zinc-blende ZnO, under uniaxial strain of +1.2% in the [110] direction
functional: PET-MAD-S 1.6 (machine-learned potential)
energy relative to the unstrained cell: 0.502 meV/atom
uniaxial stress, positive in tension: 1.205 GPa

BrKO3 (R3m, #160), +1.2% isotropic strain within the (0001) plane
functional: SevenNet-0 (machine-learned potential)
energy relative to the unstrained cell: 0.804 meV/atom
mean in-plane stress, positive in tension: 0.599 GPa

AlSb (F-43m), +1.5% uniaxial strain along [110]
functional: PBE
energy relative to the unstrained cell: 1.545 meV/atom
uniaxial stress, positive in tension: 1.103 GPa

sphalerite zinc selenide, +2.4% biaxial (001) strain at constant perpendicular cell length
functional: PET-MAD-S 1.6 (machine-learned potential)
energy relative to the unstrained cell: 10.44 meV/atom
mean in-plane stress, positive in tension: 2.902 GPa